First-principles data

HSE06 hybrid DFT gives the point defect Ir(Sn) in rutile stannic oxide (charge +2, spin 1/2, about D2h symmetry, nucleus: Sn with 6 O at 2.05 to 2.08 Å, 5.87 Å from the atom with the most spin, mean of 4 alike) (remark: the isotropic part lacks core polarization) a principal ¹¹⁹Sn hyperfine coupling constant of smallest magnitude of 6.32 MHz, a ¹¹⁹Sn hyperfine A-tensor eigenvalue with the second-largest absolute value of 8.36 MHz and a largest-magnitude ¹¹⁹Sn A-tensor principal component of 8.40 MHz. HSE06 hybrid DFT predicts that Nb on Hf's site next to Sn on Hf's site in monoclinic HfO2 (P21/c) (charge -2, spin 1/2, about C1 symmetry, nucleus: Sn with 3 O at 2.15 to 2.25 Å, part of the defect, 3.22 Å from the atom with the most spin) (remark: the isotropic part lacks core polarization) has a principal ¹¹⁹Sn hyperfine coupling constant of smallest magnitude of 197 MHz, a ¹¹⁹Sn hyperfine A-tensor eigenvalue with the second-largest absolute value of 201 MHz and a largest-magnitude ¹¹⁹Sn A-tensor principal component of 203 MHz.